DFT results

HfO2 in the polar orthorhombic phase (space group Pca2_1, No. 29) with uncompensated V_O on 4.69% of O sites (Hf32O61 simulation cell under stress-free conditions, homogeneous 180° switching with the roles of the ferroelectric and spacer layers reversed) was studied in r2SCAN+rVV10, where its VTS per cation equals 32.95 Å³ and its calculated electronic band gap (at the transition state) equals 1.46 eV.

Hf0.5Zr0.5O2:La,Ga (P21/c monoclinic), La on 3.12% and Ga on 3.12% of cation sites, compensating vacancies on 1.56% of O sites (zero stress, one Hf15Zr15LaGaO63 special quasirandom structure (SQS)) was studied in r2SCAN+rVV10, where its effective number of nearest neighbors of Ga equals 5.6, its mean Ga bond length equals 2.025 Å, its effective number of nearest neighbors of O equals 3.4 and its mean O bond length equals 2.131 Å.

Within LAK on r2SCAN geometries, an O atom (bonded to 1 In and 3 Zn; 3.60 Å from the defect) at interstitial H (charge -1; as a hydroxyl; nearest metals Zn at 2.2 Å, Zn at 2.4 Å, In at 2.6 Å, In at 2.6 Å and In at 2.7 Å) in a-InZnO (In:Zn = 1:1) (remark: such values missed their lab check; a learned potential made the glass; metals trap two of the electrons, and in HSE06 such forms are almost never as stable as charge +1; includes a lasting rearrangement of the glass; the sign means little, as η is near 1) is found to have a ¹⁷O quadrupole coupling C_Q (eQV_zz/h) of 2.14 MHz.

An N atom (bonded to 4 Si at 1.78 to 1.98 Å; 3.0 Å from the defect's centre; 1.8 Å into the amorphous Si3N4 from the interface) at an N vacancy (charge 0; spin moment 1 μB; 3.3 Å into the amorphous Si3N4 from the interface) in a stack of Si3N4 on Si(001) was studied in r2SCAN ΔSCF on HSE06 geometries (remark: atoms' shifts narrowly missed their lab check; one small model of the interface; the mean of any spin-split line), where its N 1s binding energy shift with respect to the same atom without the defect equals -0.12 eV.

Within RPBE, Cu at the coincidence-site interface formed by Ru(0001) and low (α) quartz SiO2(0001) with O termination (0.82 nm² of interface per solute atom, surface cell ratio 13:4, relative rotation 13.9°, residual SiO2 strain -0.9% / -0.9%) (remark: the same calculation in r2SCAN missed its lab check; an idealized interface, with no sites tried inside the SiO2; the fracture surfaces are metastable; the bare oxygen-rich face may have a lower form) is found to have a Rice-Wang change in cleavage work per impurity atom (negative when embrittling), impurity left on the Ru side of the cleaved interface of -0.10 eV.

Within a mean-field microkinetic model on optB88-vdW//rev-vdW-DF2 (worse than guessing on published processes), deposition of ruthenium on Ru(0001) by thermal ALD cycles of Ru(C6H6)(1,3-C6H8)/O3/H2 (doses: 10 Pa for 2 s then 100 Pa for 10 s then 100 Pa for 10 s, with 5 s purges, chd: 1,3-cyclohexadiene) (remark: this model missed its lab check; depends on steps whose barriers are unknown; the model has no sink for the precursor's carbon, so any that stays limits growth; no sign that the precursor is stable) is found to have an ALD window upper limit (scan range 50–400 °C) of 400 °C.

The reaction MoO2Cl2 → MoO2Cl* + Cl* on amorphous TiO2 surface with an OH density of 4.1 nm⁻² (surface cell area 1.46 nm², p = 10 Pa) was studied in transition-state theory on optB88-vdW//r2SCAN+rVV10 (remark: r2SCAN+rVV10 missed its lab check on sticking probabilities; one patch of a glass that a learned potential made; the product can fall back, so it assumes a further step that takes 1 s; with estimated vibrations), where its log10 of net reaction events per site per second at 150 °C, disregarding competing reactions equals -2.9, its log10 of net reaction events per site per second at 250 °C, disregarding competing reactions equals -4.9, its log10 of net reaction events per site per second at 350 °C, disregarding competing reactions equals -6.4 and its log10 of net reaction events per site per second at 450 °C, disregarding competing reactions equals -7.4.

A vacant oxygen site paired with a hydrogen interstitial defect in α-Al2O3 (charge 0, spin 1/2, about C1 symmetry, nucleus: Al with 1 H at 1.65 Å and 5 O at 1.85 to 2.00 Å, 3.43 Å from the atom with the most spin) was studied in DD-PBE0 on HSE06 geometries (remark: this charge is never the stable one), where its ²⁷Al nuclear quadrupole coupling constant (NQCC) equals -6.14 MHz and its spin density integrated over the atom's Voronoi cell equals 0.044 electrons.

Within r2SCAN meta-GGA, a silicon substitutional paired with a carbon interstitial in diamond (C) (defect charge of -2) (remark: such values missed their lab check) is found to have a ΔEB(C 1s) w.r.t. perfect bulk (initial-state approx., 1 atom, 1.0 Å from defect center) of -4.76 eV, an initial-state C 1s core-level binding-energy shift relative to the perfect crystal (single atom 1.2 Å from the defect center, lower value of the 2 inequivalent sites at that distance) of -6.78 eV, an initial-state ΔEB(C 1s) w.r.t. perfect crystal (one atom at r = 1.2 Å from defect center, higher-valued of 2 site types at this r) of -5.74 eV, a mean initial-state C 1s binding energy shift of 2 atoms at 2.1 Å from the defect centre, relative to the pristine crystal of -2.02 eV, a mean initial-state C 1s binding energy shift of 2 atoms at 2.2 Å from the defect centre, relative to the pristine crystal of -2.49 eV and a mean initial-state C 1s binding energy shift of 2 atoms at 2.4 Å from the defect centre, relative to the pristine crystal of -3.08 eV.

Within HSE06 hybrid DFT, Co on Hf's site in monoclinic HfO2 [P21/c] (in its lowest form at each charge) (remark: the supercell may bias an open shell's anisotropy; not checked against measurements) is found to have a (-1/-2) charge transition level above the VBM at -1.5% hydrostatic volume change of 2.241 eV, a (-1/-2) charge transition level above the VBM at +1.5% hydrostatic volume change of 2.074 eV, a defect level E(-1/-2) − Ev, (001) biaxial strain of -2% of 2.452 eV, a defect level E(-1/-2) − Ev, (001) biaxial strain of +2% of 1.917 eV, a (-1/-2) charge transition level above the VBM at -1% strain under uniaxial stress along [100] of 2.228 eV and a (-1/-2) charge transition level above the VBM at +1% strain under uniaxial stress along [100] of 2.073 eV.

the gas-phase dissociation GeF4(thf) → GeF3(thf) + F (thf: tetrahydrofuran) was studied in ωB97M-V//ωB97X-D3(BJ) (remark: not checked against measurements), where its D_0 equals 5.24 eV.

Within PBE0-D3(BJ)//ωB97X-D3(BJ), the gas-phase oxidative addition RhH(CO)3 + HI → RhH2I(CO)3 (remark: the same calculation in ωB97M-V missed its lab check on transition metals' reaction enthalpies; the path may end in a higher isomer of the product) is found to have a reaction enthalpy ΔHr (298 K) of -81.0 kJ/mol.

Within ωB97M(2)//PBE0-D3(BJ), the gas-phase reaction GeCl3(NHEt) → GeHCl3 + HN=CHMe (remark: not checked against measurements) is found to have a ΔrH(298 K) of 114.4 kJ/mol.

Within r2SCAN+rVV10, Lu- and Nb-codoped o-ZrO2 (Pca2₁), Lu at 6.25% and Nb at 6.25% of the cation sublattice (stress-free, one Zr28Lu2Nb2O64 SQS, homogeneous ferroelectric reversal along the tetragonal-mediated path) is found to have an average relative displacement of anions and cations on polarization reversal of 0.575 Å and a Z* of an anion averaged over its travel of -1.98 e.

Within DD-PBE0 on r2SCAN+rVV10 geometries, the rutile modification of TiO2 (P42/mnm film, (001) orientation, in-plane lattice interpolated 25% from unstrained toward RhO2) (remark: not checked against measurements) is found to have a calculated electronic band gap of 3.00 eV.

the Al(111)/wz-Al0.67Sc0.33N(0001)/Al(111) heterostructure under short-circuit conditions (8 cation planes thick, ordered alloy with zigzag chains of the rarer cation, fcc Al strained to fit the film, abrupt single-domain model, with 1/3 N removed for each outermost cation at its top interface, polarized toward the top interface, planes counted from the interface that the polarization points away from) was studied in r2SCAN+rVV10 (remark: not checked against measurements; an electrode reconstructed), where its DOS at the Fermi level in cation layer 7 equals 0.033 per eV per cation and its DOS at the Fermi level in cation layer 8 equals 0.13 per eV per cation.